## CaFe2F10 (calcium iron fluoride) in Pc
r2SCAN+U results
electron effective mass at 3° from the a axis: 15 m_0
conduction-band effective mass along b: 40 m_0

## KNaGa2H8 in R-3m
DFT-r2SCAN results
ab-plane effective electron mass: 0.35 m_0
effective mass of electrons along the crystallographic c axis: 1.2 m_0

## BiSeTeTl in R3m
r2SCAN+rVV10 results
ab-plane effective electron mass: 0.13 m_0
effective mass of electrons along the crystallographic c axis: 0.20 m_0

## ClCsI2Ti in Cmcm
r2SCAN+U+rVV10 results
conduction-band effective mass along b: 8.0 m_0
effective mass of electrons along the crystallographic c axis: 9.6 m_0
electron effective mass along the a axis: 22 m_0